Simulation summary

r2SCAN+D3(BJ) run on NbMoSe2S2 in Pm, 2 + 2 superlattice finished: ρ_calc = 5.788 g/cm³, mean nearest-neighbor separation = 2.481 angstrom, cell parameter a = 5.752 angstrom, cell parameter along the b axis = 3.323 angstrom, c lattice constant = 12.49 angstrom, conventional unit-cell parameter β = 98.94 °
HSE03 run on Sc2CdSe4, two-dimensional (2D) nanosheet finished: E_vac − E_VBM = 5.75 eV
LDA run on Mo2TeSSe2 in No. 160, (1,1) superlattice finished: electron band mass = 0.69 m_e
r2SCAN run on ZrSeTe, two-dimensional (2D) nanosheet, two stacked monolayers, same orientation, tellurium over hollow sites (remark: doubtful: the smearing may have much effect on the result) finished: E_vac − E_VBM = 5.58 eV